Simulation summary

r2SCAN run on calcite-type GaBO3, at a temperature of 300 K finished: percentage ratio of third-order to harmonic forces under classical thermal sampling = 12, percentage share of four-phonon interactions in the scattering of heat-conducting phonons = 3, coherence contribution to lattice thermal conductivity in percent = 2
r2SCAN run on Sr3AlO4F [No. 140], at a temperature of 300 K finished: percentage ratio of third-order to harmonic forces under classical thermal sampling = 15, percentage share of four-phonon interactions in the scattering of heat-conducting phonons = 22, coherence contribution to lattice thermal conductivity in percent = 26
r2SCAN run on MgP2 [No. 64], at a temperature of 600 K finished: percentage ratio of third-order to harmonic forces under classical thermal sampling = 26, percentage share of four-phonon interactions in the scattering of heat-conducting phonons = 15, coherence contribution to lattice thermal conductivity in percent = 24
r2SCAN run on Cu2Al3 [No. 164], at a temperature of 600 K finished: percentage ratio of third-order to harmonic forces under classical thermal sampling = 27, percentage share of four-phonon interactions in the scattering of heat-conducting phonons = 14, coherence contribution to lattice thermal conductivity in percent = 7
r2SCAN run on NiInCr4Se8 [F-43m], at 300 K finished: percentage ratio of third-order to harmonic forces under classical thermal sampling = 18, percentage share of four-phonon interactions in the scattering of heat-conducting phonons = 7, coherence contribution to lattice thermal conductivity in percent = 2
r2SCAN run on TaO2 [No. 61], at a temperature of 600 K finished: percentage ratio of third-order to harmonic forces under classical thermal sampling = 22, percentage share of four-phonon interactions in the scattering of heat-conducting phonons = 5, coherence contribution to lattice thermal conductivity in percent = 10
r2SCAN run on BaSc2S4 [No. 62], at a temperature of 300 K finished: percentage ratio of third-order to harmonic forces under classical thermal sampling = 17, percentage share of four-phonon interactions in the scattering of heat-conducting phonons = 4, coherence contribution to lattice thermal conductivity in percent = 8
r2SCAN run on orthorhombic perovskite SmRhO3, at a temperature of 600 K finished: percentage ratio of third-order to harmonic forces under classical thermal sampling = 22, percentage share of four-phonon interactions in the scattering of heat-conducting phonons = 16, coherence contribution to lattice thermal conductivity in percent = 13
r²SCAN+rVV10 run on Ba2Bi2S5 [No. 12], at a temperature of 300 K finished: percentage ratio of third-order to harmonic forces under classical thermal sampling = 21, percentage share of four-phonon interactions in the scattering of heat-conducting phonons = 14, coherence contribution to lattice thermal conductivity in percent = 23
r2SCAN run on alpha-Gd2S3, at a temperature of 300 K finished: percentage ratio of third-order to harmonic forces under classical thermal sampling = 16, percentage share of four-phonon interactions in the scattering of heat-conducting phonons = 6, coherence contribution to lattice thermal conductivity in percent = 9
r2SCAN run on YNbRh2Bi2 [No. 31], at a temperature of 600 K finished: percentage ratio of third-order to harmonic forces under classical thermal sampling = 21, percentage share of four-phonon interactions in the scattering of heat-conducting phonons = 7, coherence contribution to lattice thermal conductivity in percent = 5
r²SCAN+rVV10 run on Cd4Te3Se [No. 160], at a temperature of 300 K finished: percentage ratio of third-order to harmonic forces under classical thermal sampling = 25, percentage share of four-phonon interactions in the scattering of heat-conducting phonons = 35, coherence contribution to lattice thermal conductivity in percent = 4